Computed values

compound  symmetry  system  functional  result  expt.
HfO2  P42/nmc  -  HSE  theoretical largest gap near E_F 6.337 eV; theoretical electronic gap between occupied and empty levels 6.337 eV  HfO2 (phase not stated): band gap 6.0 eV (gate oxide)
CuBaGe3  No. 42  -  r²SCAN  density of states within about 0.4 eV of the Fermi energy 0.230 states/eV per atom; isotropic shear modulus μ (Hill approximation) 40.94 GPa; aggregate Young's modulus Y (VRH) 101.8 GPa; Poisson's ratio (Hill) 0.243; longitudinal acoustic velocity (polycrystalline average) 4.289 km/s; S-wave velocity of the polycrystalline material 2.498 km/s  -
ZnBa3N2O  No. 123  -  GW (G0W0 from r2SCAN)  theoretical largest gap near E_F 0.759 eV; theoretical electronic gap between occupied and empty levels 0.759 eV  -
Ir3Cr  No. 221  vanadium replacing Cr, substituted fraction x = 1/8  GGA-PBEsol  cell length a 3.779 Å; mean dopant–neighbour distance over the 12 closest atoms 2.676 Å; change in average atomic volume 0.194 %  -